HISS run on chalcopyrite BeSiAs₂ in #122 finished: HISS-predicted energy gap = 1.95 eV, theoretical HISS minimum direct gap minus fundamental gap = 0.00 eV
optB86b-vdW run on cesium sodium bromide CsNa₈Br in #38 finished: D_calc = 1.65 g/cm^3, total DOS at the Fermi energy = 0.473 per eV per atom
r2SCAN run on CdZn4S5 in R3m, temperature: 300 finished: largest eigenvalue of κ_lat (r2SCAN, phonon BTE, T = 300 K) = 12.02 W/mK, lattice contribution to the thermal conductivity at 300 K (directional average, single isotope per element, r2SCAN + BTE) = 11.38 W/mK, r2SCAN BTE 4ph share of heat-carrying phonon scattering at T = 300 K = 20.7 %, κ-weighted median phonon MFP (r2SCAN, BTE, 300 K) = 119.8 nm, κ_ph,a (300 K, r2SCAN BTE) = 12.02 W/mK, lattice thermal conductivity along the b axis at 300 K (BTE, r2SCAN) = 12.02 W/mK
HSEsol run on lithium zinc aluminum arsenide LiZnAlAs₂ in #115 finished: atomic volume = 19.1 Å³/atom